DFT results

Crystal	Symmetry	Case	Method	Remark	Result
ordered Ta0.5Nb0.5N	Imm2	-	DFT-PBEsol	-	density of electronic states g(E) within roughly 0.4 eV on either side of the Fermi level 0.093 states/eV per atom; relative energy E_rel (reference: Pmm2 ordering) 1.540 meV atom⁻¹
PtTaSe4	C2/c	under uniaxial strain of +1.5% in the [010] direction	LAK	-	density of electronic states g(E) within roughly 0.4 eV on either side of the Fermi level 0.483 states/eV per atom
Al3In2CuO8	Cm	ε_biax = -1.5% in the (001) plane, all other strains zero	DFT (LDA)	-	density of electronic states g(E) within roughly 0.4 eV on either side of the Fermi level 0.097 states/eV per atom; E(ε) − E(0) 6.918 meV atom⁻¹; mean in-plane normal stress in the tension-positive convention -6.660 GPa
Fe4CaSb12 skutterudite	-	at the lattice parameters of SrFe4Sb12	DFT-PBE	doubtful	density of electronic states g(E) within roughly 0.4 eV on either side of the Fermi level 0.534 states/eV per atom; near-E_F spin polarization -61.00 %
CoCdO2	Cmmm	-	DFT-PBE	doubtful	density of electronic states g(E) within roughly 0.4 eV on either side of the Fermi level 0.826 states/eV per atom
Sn7Ir5	I4mm	(001)-plane biaxial strain: -1.5%	WC	doubtful	density of electronic states g(E) within roughly 0.4 eV on either side of the Fermi level 0.348 states/eV per atom
ReMoS3Se	P3m1	-	vdW-DF-C09	-	density of electronic states g(E) within roughly 0.4 eV on either side of the Fermi level 0.442 states/eV per atom; near-E_F spin polarization 3.02 %; largest on-site spin moment 0.131 μ_B
ordered SnS1.25Se0.75	Pm	at the lattice parameters of W4S5Se3	optB88-vdW	-	density of electronic states g(E) within roughly 0.4 eV on either side of the Fermi level 0.389 states/eV per atom
ordered CuS0.5Se0.5	P3m1	-	DFT (r2SCAN)	-	density of electronic states g(E) within roughly 0.4 eV on either side of the Fermi level 0.325 states/eV per atom
MnVRbO6	Imma	-	DFT (r2SCAN)	-	density of electronic states g(E) within roughly 0.4 eV on either side of the Fermi level 0.437 states/eV per atom; near-E_F spin polarization 91.73 %; largest on-site spin moment 1.459 μ_B
W4K3O12	Im-3m	P = 4 GPa	DFT-PBEsol	-	density of electronic states g(E) within roughly 0.4 eV on either side of the Fermi level 0.170 states/eV per atom
ordered Zr0.25Ti0.75Si2	Pmm2	-	SCAN	-	density of electronic states g(E) within roughly 0.4 eV on either side of the Fermi level 0.247 states/eV per atom
CdNi2O4	Fd-3m	spins ferromagnetic	PBE+U	-	density of electronic states g(E) within roughly 0.4 eV on either side of the Fermi level 0.455 states/eV per atom; near-E_F spin polarization 99.75 %; largest on-site spin moment 1.366 μ_B
NbW2CN2	P3m1	at 8 GPa	DFT (r2SCAN)	-	density of electronic states g(E) within roughly 0.4 eV on either side of the Fermi level 0.495 states/eV per atom
LiScN2Cl2	P21/c	-	DFT-PBE	-	density of electronic states g(E) within roughly 0.4 eV on either side of the Fermi level 0.362 states/eV per atom
C14 Laves phase Fe2Nb	P6_3/mmc	shear strain of +2.25% between the [0001] and [1-100] directions	DFT (r2SCAN)	-	density of electronic states g(E) within roughly 0.4 eV on either side of the Fermi level 0.968 states/eV per atom; near-E_F spin polarization 23.43 %; largest on-site spin moment 2.438 μ_B
WTi2SiO8	Pm	on the lattice of WHf2SiO8	DFT (r2SCAN)	-	density of electronic states g(E) within roughly 0.4 eV on either side of the Fermi level 0.445 states/eV per atom
SnSi5Ge5C	Pm	under uniaxial strain of -1% in the [100] direction	DFT (r2SCAN)	-	density of electronic states g(E) within roughly 0.4 eV on either side of the Fermi level 0.088 states/eV per atom; E(ε) − E(0) 0.850 meV atom⁻¹; uniaxial tensile stress (negative in compression) -1.314 GPa
Ti3VO8	Immm	-	revTPSS	doubtful	density of electronic states g(E) within roughly 0.4 eV on either side of the Fermi level 0.252 states/eV per atom; near-E_F spin polarization 94.00 %
HfTa5C3Si3	Cm	-	SCAN	-	density of electronic states g(E) within roughly 0.4 eV on either side of the Fermi level 0.371 states/eV per atom
Pt4RuMoSi6	Pm	-	DFT (r2SCAN)	-	density of electronic states g(E) within roughly 0.4 eV on either side of the Fermi level 0.269 states/eV per atom
Zr3Al3C5	P63/mmc	+2% biaxial strain in the (0001) plane	revTPSS	-	density of electronic states g(E) within roughly 0.4 eV on either side of the Fermi level 0.099 states/eV per atom
B6N3AsP2	Cm	+2% biaxial strain in the (001) plane	DFT-PBEsol	-	density of electronic states g(E) within roughly 0.4 eV on either side of the Fermi level 0.038 states/eV per atom; E(ε) − E(0) 12.65 meV atom⁻¹; mean in-plane normal stress in the tension-positive convention 10.95 GPa
ordered Hf0.5Ti0.5C	Cm	-	DFT-PBEsol	-	density of electronic states g(E) within roughly 0.4 eV on either side of the Fermi level 0.154 states/eV per atom